First-principles data

stannite HgCu2GeTe4 in I-42m, no. 121 | DFT-r2SCAN | E_form: -0.15 eV/atom